Computed values

compound, symmetry, functional, theoretical energy band gap [eV]
Se6 Sn5, C2/m, DFT-HSE06, 0.00